{"compound": "PtNdSb", "space_group": "#216", "method": "DFT-PBE", "cell volume per atom [Å³ per atom]": 25.8}
{"compound": "LiAl(CN2)2", "space_group": "Pnnm", "method": "DFT-PBEsol", "E_form [eV/atom]": -0.57}